Task: estimate the PBEsol on HSE06 geometries result for a Si vacancy (charge -2; spin moment 2 μB; 3.8 Å into the 4H-SiC from the interface; nearest its centre are C at 2.0 Å, C at 2.1 Å and C at 2.1 Å) in a stack of SiO2/4H-SiC(11-20) (remark: atoms' shifts narrowly missed their lab check; one small model of the interface).
Answer: defect-induced Si 2p core-level binding energy shift (initial-state approximation, single atom at 3.0 Å from the defect centre, highest-valued of 3 groups there) -0.91 eV, initial-state Si 2p binding-energy shift caused by the defect (one atom 3.1 Å from the defect's centre, the 4th highest in value of 4 sorts there) -1.38 eV, mean defect-induced initial-state ΔE_B(Si 2p) over 2 atoms 3.1 Å from the defect's centre (3rd highest of 4 groups there) -1.05 eV, initial-state Si 2p core-level binding-energy shift from the defect, 3-atom mean at 3.1 Å from the defect's centre, sort ranked 2nd highest in value of 4 there -0.92 eV, initial-state Si 2p binding-energy shift caused by the defect (mean over 2 atoms 3.1 Å from the defect's centre, the highest in value of 4 sorts there) -0.85 eV and defect-induced initial-state C 1s core-level shift for one atom 3.2 Å from the defect center -0.86 eV